Calculated properties

| Crystal | Space group | Method | Result |
|---|---|---|---|
| Ba₂ZnO₂Te | P4/mbm, no. 127 | the study of doping limits (r2SCAN, against HSE06's band edges) | p-type Fermi-level pinning energy above the valence-band maximum 0.29 eV; n-type doping limit below the CBM 0.56 eV |
| Rb₂CuNbTe₄ | Fddd, no. 70 | the study of doping limits (r2SCAN+rVV10, against HSE06's band edges) | p-type Fermi-level pinning energy above the valence-band maximum -0.45 eV; n-type doping limit below the CBM -0.20 eV |
| Na₃AsSe₃ | P2₁3, no. 198 | the study of doping limits (r2SCAN+rVV10, against HSE06's band edges) | p-type Fermi-level pinning energy above the valence-band maximum 0.11 eV; n-type doping limit below the CBM 0.81 eV; doping limit (lesser of n-type and p-type) 0.11 eV |
| BiRuSe | P2₁/c, no. 14 | the study of doping limits (r2SCAN, against HSE06's band edges) | p-type Fermi-level pinning energy above the valence-band maximum -0.16 eV; n-type doping limit below the CBM -0.52 eV |
| K₂BiNbO₆ | Pmc2₁, no. 26 | the study of doping limits (r2SCAN, against HSE06's band edges) | p-type Fermi-level pinning energy above the valence-band maximum 1.56 eV; n-type doping limit below the CBM -2.15 eV |
| Zn₁₅Os(CO₃)₁₆ | R3̄, no. 148 | the study of doping limits (r2SCAN, against HSE06's band edges) | p-type Fermi-level pinning energy above the valence-band maximum -2.17 eV; n-type doping limit below the CBM 3.60 eV |
| Mg₅Al₂Te₈ | I4̄m2, no. 119 | the study of doping limits (r2SCAN+rVV10, against HSE06's band edges) | p-type Fermi-level pinning energy above the valence-band maximum 0.73 eV; n-type doping limit below the CBM 0.44 eV; doping limit (lesser of n-type and p-type) 0.44 eV |
| AgCu₂PSe₄ | I4̄, no. 82 | the study of doping limits (r2SCAN, against HSE06's band edges) | p-type Fermi-level pinning energy above the valence-band maximum -0.76 eV; n-type doping limit below the CBM 0.66 eV |